Formula, Symmetry, Case, Functional, Result
BaAs2P, C2/m, "(001) surface, 13.5 Å film", r²SCAN, ionization energy 3.89 eV
Ca₃TaNb₃N₈, No. 166, -, HSE, enthalpy of formation -1.16 eV/atom
TaSnS₄, No. 12, "2D sheet, 1 ML", HSE06+D3(BJ), computed Eg 0.00 eV
CoPd4Ni3, P3m1, -, EAM (force field), elastic stiffness c44 45.09 GPa; Poisson's ratio from the Hill-averaged bulk and shear moduli 0.352; polycrystalline P-wave velocity 4.721 km s⁻¹; aggregate shear-wave velocity VS 2.258 km s⁻¹; Debye characteristic temperature from elastic data 320.2 K